Relaxed structures from a DFT study of these cases:
- Mo(CO)6 adsorbed on a full inhibitor layer of trimethoxy(phenyl)silane (bound by SiPh(OMe)3 + H* → SiC8H11O2* + CH4O; 1.8 per nm²) on amorphous Al2O3 with 7.2 OH per nm²
- the reaction [C8H11O2Si]* + Mo(CO)6 → [C8H11O2Si]Mo(CO)5* + CO at a full inhibitor layer of trimethoxy(phenyl)silane (bound by SiPh(OMe)3 + H* → SiC8H11O2* + CH4O; 1.8 per nm²) on amorphous Al2O3 with 7.2 OH per nm²
- the reaction Mo(CO)6 → Mo(CO)5* + CO at a full inhibitor layer of trimethoxy(phenyl)silane (bound by SiPh(OMe)3 + H* → SiC8H11O2* + CH4O; 1.8 per nm²) on amorphous Al2O3 with 7.2 OH per nm²
- Mo(CO)6 adsorbed on a full inhibitor layer of trimethoxy(phenyl)silane (bound by SiPh(OMe)3 + H* → SiC8H11O2* + CH4O; 1.8 per nm²), less one molecule per cell, on amorphous Al2O3 with 7.2 OH per nm²
- the reaction Mo(CO)6 → Mo(CO)5* + CO at a full inhibitor layer of trimethoxy(phenyl)silane (bound by SiPh(OMe)3 + H* → SiC8H11O2* + CH4O; 1.8 per nm²), less one molecule per cell, on amorphous Al2O3 with 7.2 OH per nm²
- the reaction [C8H11O2Si]* + Mo(CO)6 → [C8H11O2Si]Mo(CO)5* + CO at a full inhibitor layer of trimethoxy(phenyl)silane (bound by SiPh(OMe)3 + H* → SiC8H11O2* + CH4O; 1.8 per nm²), less one molecule per cell, on amorphous Al2O3 with 7.2 OH per nm²

They can include metastable forms and reference structures, such as a clean host or a free molecule. Learned potentials proposed many of the starting structures, and made any amorphous part.

A slab (Al36C22H34MoO71Si2), relaxed in r2SCAN+rVV10 with the first 52 atoms held:
166
Lattice="10.3634 0 0 -0.0736 10.699 0 0 0 32.5" pbc="T T F"
H 0.559 4.656 6
H 9.607 0.713 6.199
H 5.632 10.403 6.731
O 0.467 5.129 6.829
O 9.748 10.666 6.761
H 9.216 6.821 7.071
O 5.081 10.394 7.52
H 5.85 3.325 7.611
H 1.074 0.032 7.696
O 8.667 6.339 7.703
O 9.895 2.857 7.856
O 7.309 9.059 7.923
O 7.394 1.112 8.008
O 5.21 2.731 8.013
O 2.407 3.369 8.13
Al 9.449 4.684 8.081
Al 1.776 5.05 8.104
O 2.843 6.349 8.106
Al 8.641 10.293 8.097
O 1.708 0.529 8.281
Al 1.059 2.227 8.485
Al 5.694 1.061 8.626
O 7.882 4.029 8.639
O 9.609 8.793 8.656
Al 8.473 2.212 8.85
Al 5.698 9.097 8.78
Al 8.071 7.672 8.858
O 3.776 9.044 9.201
Al 3.864 3.176 9.336
O 0.419 4.942 9.326
O 9.387 0.712 9.424
Al 3.141 7.388 9.432
O 4.031 1.361 9.509
O 6.329 7.542 9.528
Al 2.936 10.63 9.5
O 5.972 10.427 9.972
Al 6.879 4.149 10.114
O 0.801 2.328 10.245
O 5.134 4.168 10.174
Al 10.305 8.272 10.16
O 1.593 7.613 10.329
O 9.011 7.104 10.36
O 7.605 2.534 10.503
O 2.728 4.054 10.619
Al 0.226 0.58 10.739
O 4.096 6.629 10.674
Al 0.954 4.024 10.781
O 1.936 10.629 10.955
O 7.274 5.504 11.122
Al 5.875 6.843 11.183
O 9.971 9.604 11.252
Al 4.009 4.947 11.604
Al 5.887 10.121 11.643
Al 8.889 5.932 11.7
O 10.049 4.543 11.951
Al 8.015 1.816 12.09
Al 1.989 7.273 12.082
O 9.742 1.324 12.217
O 6.368 8.448 12.193
O 2.462 5.647 12.546
O 4.387 10.527 12.502
O 6.891 0.549 12.58
O 5.238 5.964 12.615
O 0.274 7.431 12.673
Al 2.548 10.39 12.7
O 4.515 3.566 12.77
Al 10.087 9.128 12.895
O 2.734 8.529 13.076
O 7.64 3.117 13.193
O 2.298 1.423 13.326
O 8.604 5.928 13.507
O 0.872 10.22 13.542
Al 0.393 1.202 13.722
Al 3.488 2.583 13.823
Al 6.012 3.326 13.788
Al 9.657 4.361 13.807
Al 7.058 8.506 13.875
O 8.808 8.611 13.947
Al 5.334 0.226 14.047
Al 2.25 5.358 14.287
Al 5.124 6.13 14.318
O 0.279 2.912 14.358
O 5.063 1.905 14.491
O 0.533 5.515 14.523
Al 9.959 7.051 14.46
H 1.235 3.257 14.654
O 2.593 3.739 14.758
O 3.487 6.546 14.838
O 6.477 7.143 14.801
O 6.604 9.984 14.798
O 6.043 4.71 14.919
Al 2.85 8.303 14.946
O 3.84 9.993 14.908
O 9.41 0.915 14.955
Al 7.631 5.64 15.089
O 0.99 8.038 15.224
O 8.648 4.154 15.355
Al 8.024 10.662 15.67
H 3.809 10.24 15.847
Al 9.138 2.515 15.853
O 8.839 6.759 15.936
H 0.846 8.21 16.17
O 7.573 1.582 16.323
H 8.554 7.611 16.336
O 3.113 8.343 16.699
O 8.526 9.432 16.784
H 6.857 1.802 16.93
H 2.67 3.155 16.996
H 0.102 5.219 17.067
H 1.729 0.896 17.171
H 9.384 9.56 17.201
O 10.114 2.551 17.268
C 2.731 1.084 17.546
C 3.252 2.369 17.453
H 1.657 5.912 17.549
H 4.922 3.644 17.882
C 0.716 5.5 17.924
C 4.516 2.643 17.958
H 8.139 4.964 18.031
O 1.078 8.976 18.124
Si 2.74 9.011 18.089
C 3.459 0.05 18.152
H 0.197 6.284 18.487
H 3.69 6.369 18.508
C 5.255 1.635 18.575
C 4.73 0.349 18.66
Si -0.01 3.094 18.755
O 0.999 4.388 18.767
O 6.644 8.027 18.863
H 6.222 1.86 19.018
C 7.856 4.475 18.961
H 5.981 5.511 19.075
H 5.234 10.266 19.138
H 9.737 8.804 19.259
C 0.365 9.258 19.334
O 3.375 8.237 19.379
C 8.724 3.542 19.546
C 3.454 6.82 19.478
H 0.264 10.337 19.472
C 6.64 4.797 19.552
O 0.696 1.941 19.665
H 2.517 6.395 19.846
C 6.761 8.199 19.984
H 2.621 2.47 20.232
H 4.248 6.575 20.182
H 0.88 8.828 20.198
C 1.67 2.161 20.675
C 6.26 4.189 20.744
C 8.331 2.961 20.758
H 1.817 1.221 21.209
H 8.99 2.245 21.236
H 5.298 4.414 21.19
H 1.344 2.927 21.385
C 7.113 3.276 21.353
C 8.538 9.802 21.813
O 9.404 10.548 21.801
O 9.17 6.098 21.908
O 4.971 0.161 22.044
C 8.381 6.92 21.955
Mo 7.007 8.457 22.019
C 5.647 10 22.024
H 6.824 2.803 22.285
C 5.487 7.16 22.489
O 4.644 6.471 22.835
C 7.287 8.655 24.037
O 7.446 8.763 25.163

A slab (Al36C22H34MoO71Si2), relaxed in r2SCAN+rVV10 with the first 52 atoms held:
166
Lattice="10.3634 0 0 -0.0736 10.699 0 0 0 32.5" pbc="T T F"
H 0.559 4.656 6
H 9.607 0.713 6.199
H 5.632 10.403 6.731
O 0.467 5.129 6.829
O 9.748 10.666 6.761
H 9.216 6.821 7.071
O 5.081 10.394 7.52
H 5.85 3.325 7.611
H 1.074 0.032 7.696
O 8.667 6.339 7.703
O 9.895 2.857 7.856
O 7.309 9.059 7.923
O 7.394 1.112 8.008
O 5.21 2.731 8.013
O 2.407 3.369 8.13
Al 9.449 4.684 8.081
Al 1.776 5.05 8.104
O 2.843 6.349 8.106
Al 8.641 10.293 8.097
O 1.708 0.529 8.281
Al 1.059 2.227 8.485
Al 5.694 1.061 8.626
O 7.882 4.029 8.639
O 9.609 8.793 8.656
Al 8.473 2.212 8.85
Al 5.698 9.097 8.78
Al 8.071 7.672 8.858
O 3.776 9.044 9.201
Al 3.864 3.176 9.336
O 0.419 4.942 9.326
O 9.387 0.712 9.424
Al 3.141 7.388 9.432
O 4.031 1.361 9.509
O 6.329 7.542 9.528
Al 2.936 10.63 9.5
O 5.972 10.427 9.972
Al 6.879 4.149 10.114
O 0.801 2.328 10.245
O 5.134 4.168 10.174
Al 10.305 8.272 10.16
O 1.593 7.613 10.329
O 9.011 7.104 10.36
O 7.605 2.534 10.503
O 2.728 4.054 10.619
Al 0.226 0.58 10.739
O 4.096 6.629 10.674
Al 0.954 4.024 10.781
O 1.936 10.629 10.955
O 7.274 5.504 11.122
Al 5.875 6.843 11.183
O 9.971 9.604 11.252
Al 4.009 4.947 11.604
Al 5.89 10.116 11.641
Al 8.884 5.936 11.705
O 10.048 4.545 11.951
Al 8.015 1.812 12.085
Al 1.989 7.277 12.084
O 9.743 1.319 12.23
O 6.373 8.441 12.189
O 2.465 5.651 12.542
O 4.387 10.521 12.499
O 6.893 0.547 12.573
O 5.239 5.962 12.613
O 0.273 7.442 12.678
Al 2.548 10.387 12.704
O 4.516 3.562 12.764
Al 10.085 9.137 12.897
O 2.737 8.527 13.083
O 7.636 3.11 13.185
O 2.3 1.422 13.329
O 8.606 5.944 13.513
O 0.873 10.222 13.545
Al 0.399 1.203 13.735
Al 3.49 2.583 13.821
Al 6.013 3.327 13.779
Al 9.662 4.369 13.803
Al 7.061 8.493 13.871
Al 5.33 0.224 14.041
O 8.81 8.642 13.967
Al 2.262 5.359 14.281
Al 5.137 6.125 14.316
O 0.285 2.914 14.372
O 5.062 1.902 14.492
O 0.545 5.519 14.508
Al 9.969 7.057 14.462
H 1.242 3.26 14.653
O 2.604 3.742 14.757
O 3.498 6.544 14.838
O 6.484 7.139 14.809
O 6.593 9.973 14.774
O 6.045 4.702 14.915
O 3.827 9.998 14.911
O 9.44 0.91 15.01
Al 2.86 8.298 14.96
Al 7.638 5.646 15.139
O 1.002 8.045 15.232
O 8.648 4.151 15.322
Al 8.018 10.637 15.649
H 3.79 10.268 15.843
Al 9.096 2.522 15.858
O 8.878 6.764 15.933
H 0.824 8.259 16.164
O 7.519 1.562 16.258
H 8.585 7.593 16.369
O 3.142 8.317 16.719
H 6.735 1.759 16.779
H 0.633 5.222 16.824
O 8.397 9.405 16.805
H 2.189 3.135 17.06
H 1.518 0.789 17.227
C 2.887 2.412 17.448
O 9.884 2.678 17.386
H 7.13 3.873 17.41
H 5.516 5.722 17.42
C 2.519 1.077 17.54
H 2.253 5.48 17.517
H 8.971 9.604 17.547
C 1.181 5.463 17.739
H 4.439 3.852 17.799
C 4.15 2.81 17.861
C 7.328 4.732 18.041
C 6.408 5.778 18.036
C 3.397 0.112 18.056
H 0.879 6.464 18.06
Si 2.781 9.038 18.085
O 1.126 8.978 18.173
C 5.041 1.87 18.37
C 4.671 0.531 18.462
H 6.014 2.193 18.726
Si 9.943 3.589 18.707
O 0.934 4.516 18.771
C 8.495 4.781 18.817
C 6.62 6.901 18.83
H 5.906 7.716 18.819
H 5.296 10.505 18.869
H 0.107 10.553 19.075
H 3.637 6.331 19.219
C 0.419 9.524 19.284
O 3.468 8.4 19.416
H 9.9 8.908 19.468
C 8.668 5.911 19.629
C 7.743 6.951 19.644
O 7.886 0.522 19.706
C 3.264 7.084 19.917
H 1.549 1.813 20.088
O 10.012 2.681 20.062
H 2.204 6.89 20.105
H 9.558 5.986 20.248
H 1.035 9.528 20.189
H 7.904 7.81 20.288
C 7.48 1.092 20.611
C 0.848 2.337 20.745
O 5.242 4.364 20.737
H 3.816 6.992 20.852
H 1.341 3.229 21.139
C 5.774 3.497 21.255
H 0.584 1.679 21.576
O 4.009 0.252 21.875
C 4.975 0.843 22.023
Mo 6.675 1.964 22.291
C 8.316 3.185 22.558
O 9.184 3.901 22.742
C 7.558 0.473 23.386
C 5.866 2.712 24.019
O 7.982 10.344 23.997
O 5.411 3.106 24.99

A slab (Al36C22H34MoO71Si2), relaxed in r2SCAN+rVV10 with the first 52 atoms held:
166
Lattice="10.3634 0 0 -0.0736 10.699 0 0 0 32.5" pbc="T T F"
H 0.559 4.656 6
H 9.607 0.713 6.199
H 5.632 10.403 6.731
O 0.467 5.129 6.829
O 9.748 10.666 6.761
H 9.216 6.821 7.071
O 5.081 10.394 7.52
H 5.85 3.325 7.611
H 1.074 0.032 7.696
O 8.667 6.339 7.703
O 9.895 2.857 7.856
O 7.309 9.059 7.923
O 7.394 1.112 8.008
O 5.21 2.731 8.013
O 2.407 3.369 8.13
Al 9.449 4.684 8.081
Al 1.776 5.05 8.104
O 2.843 6.349 8.106
Al 8.641 10.293 8.097
O 1.708 0.529 8.281
Al 1.059 2.227 8.485
Al 5.694 1.061 8.626
O 7.882 4.029 8.639
O 9.609 8.793 8.656
Al 8.473 2.212 8.85
Al 5.698 9.097 8.78
Al 8.071 7.672 8.858
O 3.776 9.044 9.201
Al 3.864 3.176 9.336
O 0.419 4.942 9.326
O 9.387 0.712 9.424
Al 3.141 7.388 9.432
O 4.031 1.361 9.509
O 6.329 7.542 9.528
Al 2.936 10.63 9.5
O 5.972 10.427 9.972
Al 6.879 4.149 10.114
O 0.801 2.328 10.245
O 5.134 4.168 10.174
Al 10.305 8.272 10.16
O 1.593 7.613 10.329
O 9.011 7.104 10.36
O 7.605 2.534 10.503
O 2.728 4.054 10.619
Al 0.226 0.58 10.739
O 4.096 6.629 10.674
Al 0.954 4.024 10.781
O 1.936 10.629 10.955
O 7.274 5.504 11.122
Al 5.875 6.843 11.183
O 9.971 9.604 11.252
Al 4.009 4.947 11.604
Al 5.888 10.116 11.642
Al 8.885 5.935 11.704
O 10.046 4.543 11.948
Al 8.014 1.812 12.086
Al 1.99 7.278 12.084
O 9.742 1.32 12.227
O 6.371 8.442 12.19
O 2.468 5.652 12.545
O 4.387 10.522 12.504
O 6.891 0.547 12.576
O 5.238 5.964 12.616
O 0.273 7.439 12.673
Al 2.548 10.387 12.702
O 4.519 3.563 12.765
Al 10.086 9.134 12.896
O 2.735 8.53 13.084
O 7.636 3.111 13.186
O 2.302 1.422 13.33
O 8.603 5.939 13.51
O 0.873 10.222 13.544
Al 0.399 1.203 13.731
Al 3.492 2.583 13.821
Al 6.014 3.326 13.785
Al 9.658 4.365 13.8
Al 7.06 8.492 13.871
Al 5.337 0.224 14.044
O 8.808 8.632 13.956
Al 2.261 5.362 14.284
Al 5.134 6.127 14.32
O 0.287 2.914 14.363
O 5.061 1.902 14.492
O 0.541 5.516 14.503
Al 9.962 7.051 14.455
H 1.239 3.261 14.647
O 2.608 3.746 14.755
O 3.496 6.551 14.846
O 6.484 7.139 14.812
O 6.601 9.972 14.78
O 6.043 4.705 14.922
O 3.841 9.988 14.919
O 9.436 0.913 14.997
Al 2.854 8.304 14.963
Al 7.638 5.643 15.133
O 0.995 8.039 15.223
O 8.647 4.147 15.323
Al 8.028 10.634 15.652
Al 9.1 2.518 15.857
O 8.875 6.757 15.93
H 3.807 10.25 15.853
H 0.828 8.226 16.16
O 7.524 1.56 16.261
H 8.587 7.593 16.361
O 3.09 8.343 16.729
H 0.615 5.25 16.824
O 8.449 9.39 16.781
H 6.79 1.739 16.857
H 2.268 3.113 17.004
H 1.584 0.77 17.182
C 2.941 2.397 17.444
O 9.925 2.664 17.363
H 2.273 5.493 17.427
C 2.569 1.064 17.539
H 7.202 3.854 17.491
H 9.108 9.57 17.454
H 5.59 5.703 17.582
C 1.215 5.466 17.711
C 4.179 2.804 17.923
H 4.469 3.845 17.858
C 3.42 0.108 18.115
C 7.416 4.698 18.138
H 0.932 6.456 18.079
Si 2.789 9.037 18.123
C 6.495 5.743 18.183
O 1.138 8.993 18.283
C 5.038 1.877 18.503
C 4.665 0.537 18.593
Si 10.049 3.546 18.697
O 1.031 4.488 18.728
H 5.983 2.214 18.918
C 8.607 4.734 18.878
C 6.727 6.848 18.997
H 6.01 7.66 19.029
O 8.033 0.616 19.123
H 5.262 10.517 19.054
H 3.632 6.292 19.178
H 0.332 10.609 19.323
O 3.521 8.36 19.414
C 0.512 9.536 19.446
H 9.922 9.023 19.59
C 8.805 5.85 19.703
C 7.879 6.885 19.772
C 3.295 7.042 19.899
O 10.206 2.583 20.01
H 2.234 6.87 20.105
C 7.777 0.697 20.234
H 1.882 2.175 20.187
H 9.716 5.918 20.292
H 1.126 9.382 20.339
H 8.06 7.728 20.43
C 1.025 2.476 20.796
H 3.863 6.922 20.821
H 1.262 3.425 21.283
H 0.851 1.717 21.561
O 4.549 2.269 21.8
C 5.545 1.728 21.929
O 5.707 8.67 21.93
C 6.269 9.658 22.04
Mo 7.331 0.745 22.23
C 8.269 2.576 22.426
O 8.756 3.595 22.57
C 9.026 10.466 22.564
O 10.013 9.915 22.739
C 6.954 0.726 24.25
O 6.757 0.703 25.374

A slab (Al36C16H34O65Si2), relaxed in r2SCAN+rVV10 with the first 52 atoms held:
153
Lattice="10.3634 0 0 -0.0736 10.699 0 0 0 30" pbc="T T F"
H 0.559 4.656 6
H 9.607 0.713 6.199
H 5.632 10.403 6.731
O 0.467 5.129 6.829
O 9.748 10.666 6.761
H 9.216 6.821 7.071
O 5.081 10.394 7.52
H 5.85 3.325 7.611
H 1.074 0.032 7.696
O 8.667 6.339 7.703
O 9.895 2.857 7.856
O 7.309 9.059 7.923
O 7.394 1.112 8.008
O 5.21 2.731 8.013
O 2.407 3.369 8.13
Al 9.449 4.684 8.081
Al 1.776 5.05 8.104
O 2.843 6.349 8.106
Al 8.641 10.293 8.097
O 1.708 0.529 8.281
Al 1.059 2.227 8.485
Al 5.694 1.061 8.626
O 7.882 4.029 8.639
O 9.609 8.793 8.656
Al 8.473 2.212 8.85
Al 5.698 9.097 8.78
Al 8.071 7.672 8.858
O 3.776 9.044 9.201
Al 3.864 3.176 9.336
O 0.419 4.942 9.326
O 9.387 0.712 9.424
Al 3.141 7.388 9.432
O 4.031 1.361 9.509
O 6.329 7.542 9.528
Al 2.936 10.63 9.5
O 5.972 10.427 9.972
Al 6.879 4.149 10.114
O 0.801 2.328 10.245
O 5.134 4.168 10.174
Al 10.305 8.272 10.16
O 1.593 7.613 10.329
O 9.011 7.104 10.36
O 7.605 2.534 10.503
O 2.728 4.054 10.619
Al 0.226 0.58 10.739
O 4.096 6.629 10.674
Al 0.954 4.024 10.781
O 1.936 10.629 10.955
O 7.274 5.504 11.122
Al 5.875 6.843 11.183
O 9.971 9.604 11.252
Al 4.009 4.947 11.604
Al 5.886 10.115 11.642
Al 8.885 5.936 11.704
O 10.045 4.541 11.946
Al 8.015 1.81 12.085
Al 1.993 7.275 12.083
O 9.743 1.319 12.231
O 6.37 8.444 12.194
O 2.472 5.65 12.549
O 4.389 10.525 12.508
O 6.892 0.543 12.579
O 5.237 5.964 12.613
O 0.274 7.435 12.664
Al 2.55 10.39 12.699
O 4.514 3.561 12.766
Al 10.092 9.131 12.894
O 2.735 8.532 13.079
O 7.637 3.109 13.182
O 2.306 1.421 13.339
O 8.603 5.937 13.511
O 0.875 10.223 13.545
Al 0.401 1.206 13.735
Al 3.495 2.584 13.833
Al 6.015 3.328 13.778
Al 9.653 4.362 13.798
Al 7.066 8.497 13.876
Al 5.351 0.225 14.045
O 8.814 8.629 13.95
Al 2.264 5.356 14.288
Al 5.138 6.131 14.315
O 0.29 2.916 14.366
Al 9.959 7.044 14.442
O 5.07 1.902 14.495
O 0.543 5.511 14.495
H 1.239 3.261 14.657
O 2.613 3.742 14.777
O 3.499 6.552 14.847
O 6.485 7.143 14.813
O 6.617 9.98 14.795
O 6.043 4.705 14.908
O 3.871 9.968 14.925
O 9.448 0.922 15.016
Al 2.854 8.303 14.955
Al 7.634 5.641 15.152
O 0.994 8.035 15.203
O 8.645 4.145 15.32
Al 8.043 10.641 15.669
Al 9.11 2.529 15.876
O 8.884 6.761 15.923
H 3.861 10.205 15.866
H 0.832 8.218 16.141
O 7.545 1.555 16.306
H 8.591 7.589 16.36
H 0.771 5.182 16.742
O 3.057 8.352 16.727
O 8.494 9.417 16.808
H 6.802 1.736 16.891
H 1.753 0.96 17.162
H 2.599 3.258 17.2
H 9.33 9.512 17.275
O 9.922 2.722 17.387
H 5.443 5.638 17.389
H 7.096 3.827 17.49
H 2.343 5.513 17.514
C 2.734 1.158 17.59
C 3.199 2.465 17.62
C 1.261 5.481 17.672
C 6.372 5.784 17.931
H 0.921 6.492 17.919
C 7.317 4.761 17.994
C 3.481 0.108 18.144
Si 2.732 9.078 18.1
C 4.428 2.745 18.202
O 1.072 9.139 18.184
H 4.777 3.768 18.259
H 5.878 7.793 18.512
C 6.611 6.996 18.571
C 4.729 0.409 18.709
C 5.199 1.719 18.742
Si 9.95 3.692 18.67
O 0.968 4.584 18.734
C 8.53 4.919 18.679
H 0.068 0.006 19.024
H 6.147 1.946 19.224
H 5.244 10.315 19.158
C 8.732 6.142 19.331
H 3.62 6.32 19.293
C 7.788 7.164 19.285
C 0.44 9.748 19.315
O 3.367 8.38 19.427
H 10.022 9.08 19.681
H 7.975 8.102 19.794
H 9.658 6.303 19.876
C 3.139 7.071 19.925
H 2.072 6.842 19.983
H 1.447 1.924 20.07
O 9.935 2.847 20.064
H 1.154 9.93 20.123
C 0.747 2.428 20.744
H 3.571 7.014 20.925
H 1.259 3.281 21.194
H 0.45 1.734 21.531

A slab (Al36C16H34O65Si2), relaxed in r2SCAN+rVV10 with the first 52 atoms held:
153
Lattice="10.3634 0 0 -0.0736 10.699 0 0 0 30" pbc="T T F"
H 0.559 4.656 6
H 9.607 0.713 6.199
H 5.632 10.403 6.731
O 0.467 5.129 6.829
O 9.748 10.666 6.761
H 9.216 6.821 7.071
O 5.081 10.394 7.52
H 5.85 3.325 7.611
H 1.074 0.032 7.696
O 8.667 6.339 7.703
O 9.895 2.857 7.856
O 7.309 9.059 7.923
O 7.394 1.112 8.008
O 5.21 2.731 8.013
O 2.407 3.369 8.13
Al 9.449 4.684 8.081
Al 1.776 5.05 8.104
O 2.843 6.349 8.106
Al 8.641 10.293 8.097
O 1.708 0.529 8.281
Al 1.059 2.227 8.485
Al 5.694 1.061 8.626
O 7.882 4.029 8.639
O 9.609 8.793 8.656
Al 8.473 2.212 8.85
Al 5.698 9.097 8.78
Al 8.071 7.672 8.858
O 3.776 9.044 9.201
Al 3.864 3.176 9.336
O 0.419 4.942 9.326
O 9.387 0.712 9.424
Al 3.141 7.388 9.432
O 4.031 1.361 9.509
O 6.329 7.542 9.528
Al 2.936 10.63 9.5
O 5.972 10.427 9.972
Al 6.879 4.149 10.114
O 0.801 2.328 10.245
O 5.134 4.168 10.174
Al 10.305 8.272 10.16
O 1.593 7.613 10.329
O 9.011 7.104 10.36
O 7.605 2.534 10.503
O 2.728 4.054 10.619
Al 0.226 0.58 10.739
O 4.096 6.629 10.674
Al 0.954 4.024 10.781
O 1.936 10.629 10.955
O 7.274 5.504 11.122
Al 5.875 6.843 11.183
O 9.971 9.604 11.252
Al 4.009 4.947 11.604
Al 5.881 10.114 11.638
Al 8.891 5.928 11.703
O 10.068 4.553 11.961
Al 8.002 1.818 12.091
Al 1.993 7.281 12.079
O 9.723 1.313 12.214
O 6.377 8.448 12.195
O 2.466 5.647 12.548
O 4.376 10.536 12.487
O 6.866 0.558 12.573
O 5.239 5.972 12.617
O 0.286 7.445 12.676
Al 2.542 10.397 12.696
O 4.482 3.604 12.811
Al 10.093 9.143 12.904
O 2.748 8.528 13.075
O 7.594 3.119 13.172
O 2.285 1.444 13.3
O 8.63 5.947 13.507
O 0.882 10.24 13.529
Al 0.362 1.221 13.736
Al 3.497 2.545 13.795
Al 6.004 3.335 13.81
Al 9.711 4.363 13.834
Al 7.077 8.515 13.878
Al 5.349 0.233 14.021
O 8.829 8.607 13.982
Al 2.265 5.39 14.279
Al 5.149 6.15 14.32
O 0.207 2.889 14.394
O 5.045 1.906 14.488
O 0.569 5.54 14.547
Al 9.969 7.075 14.461
H 1.596 3.335 14.821
O 2.563 3.708 14.792
O 3.501 6.542 14.839
O 6.52 7.139 14.802
O 6.595 9.987 14.766
O 6.032 4.72 14.929
Al 2.856 8.325 14.943
O 3.834 10.02 14.892
O 9.429 0.833 14.989
Al 7.646 5.633 15.078
O 0.992 8.086 15.22
O 8.633 4.167 15.332
Al 7.985 10.674 15.712
Al 9.181 2.514 15.76
H 3.842 10.244 15.836
O 8.897 6.719 15.963
H 0.768 8.495 16.079
O 7.549 1.648 16.197
H 9.428 6.215 16.622
O 3.173 8.351 16.683
H 6.856 1.907 16.814
H 8.362 8.65 16.847
H 1.892 4.754 17.011
O 8.295 9.597 16.998
H 1.576 6.502 17.098
O 9.972 2.692 17.307
H 2.039 1.22 17.504
H 3.356 3.301 17.51
C 1.458 5.555 17.616
C 3.08 1.193 17.818
C 3.815 2.374 17.829
O 0.064 5.324 17.836
O 1.111 9.248 17.931
H 7.856 6.02 18.044
Si 2.739 9.036 18.044
C 3.59 10.681 18.221
C 5.137 2.372 18.261
H 5.699 3.299 18.286
Si 9.942 3.841 18.413
H 1.998 5.615 18.564
H 9.726 10.046 18.622
C 4.929 10.698 18.641
C 5.729 1.181 18.676
C 7.517 5.356 18.832
H 5.412 9.773 18.941
H 6.758 1.173 19.019
C 0.343 9.786 19.015
C 8.29 4.242 19.193
H 5.75 6.531 19.188
O 3.174 8.064 19.29
H 0.824 10.678 19.429
C 6.335 5.671 19.495
O 0.627 3.366 19.58
H 0.232 9.034 19.802
C 7.834 3.464 20.267
H 0.587 5.225 20.543
H 8.415 2.602 20.585
C 5.908 4.881 20.557
C 0.935 4.196 20.687
C 3.156 8.438 20.656
H 2.019 4.21 20.823
H 3.099 9.523 20.789
C 6.661 3.778 20.944
H 4.988 5.122 21.077
H 4.073 8.083 21.132
H 2.3 7.979 21.159
H 0.47 3.801 21.594
H 6.331 3.158 21.769
